First-principles data

the RPA on a reaction (on r2SCAN's orbitals, with some energies from r2SCAN) predicts that alpha-tin(II) pyrophosphate (remark: from its rivals) has a mean discharge potential against lithium with a lower cut-off of 1.5 V from the random-phase approximation (RPA) of 2.70 V.